At the PBEsol level, Ag₂PdSn (space group P3m1) (at 8 GPa) shows a theoretical band gap of 0.00 eV.